Calculations on Ca2LaAg4 (Immm) with r2SCAN meta-GGA yield an EFG V$_{zz}$ (Ca) of -0.32 ×10²¹ V/m², an asymmetry parameter η of the Ca EFG tensor of 0.14, a modulus of the calcium nuclear quadrupole coupling e²Qq/h of 0.313 MHz, a frequency of the uppermost Ca NQR line of 0.067 MHz, an EFG V$_{zz}$ (La) of 2.44 ×10²¹ V/m² and an asymmetry parameter η of the La EFG tensor of 0.90.